| crystal | space group | case | method | remark | computed smallest direct gap [eV] |
|---|---|---|---|---|---|
| Y3Sc2InN6 | C2/m, No. 12 | +1.2% [010] uniaxial strain | LDA | - | 0.586 |
| ordered Ba0.75Sr0.25HfO3 | Amm2, No. 38 | under biaxial strain of +3.6% in the (001) plane, other dimensions fixed | HSE06 | - | 4.965 |
| ScAuTe2 | R-3m | - | OFR2 | - | 0.762 |
| ordered Ga0.25Al0.75As0.25Sb0.75 | R3m, No. 160 | -3% [1-100] uniaxial strain | AM05 | doubtful: the gap is so narrow that the bands may be crossed or inverted | 0.116 |
| ordered Si0.5Sn0.5O2 | Cmmm, No. 65 | - | mTASK | - | 4.169 |
| GaAl3BP5 | R3m, No. 160 | under biaxial strain of +2% in the (0001) plane, other dimensions fixed | LDA | - | 0.808 |
| pyrochlore Sc2Si2O7 | - | under an applied pressure of 4 GPa | HSE06 | - | 5.839 |
| Lu3Se2SF3 | R32, No. 155 | - | r2SCAN | - | 2.206 |
| ordered K0.5Na0.5ZnP | P4mm, No. 99 | in the unit cell of RbNaZn2P2 | HSE06 | - | 1.150 |
| Ge3SeTe2 | P3m1, No. 156 | - | HSE06 | - | 0.986 |
| CsInS2 | R-3m, No. 166 | - | HSE06 | - | 3.016 |
| RbO2Cl | Cmcm | -1% biaxial strain in the (001) plane | HSE06 | - | 4.743 |